Computed values

## Cr2OF3 in C2/c
r2SCAN+U results
ρ_calc: 4.22 g/cc
signed distance to the hull of all other phases (positive above): 105 meV atom⁻¹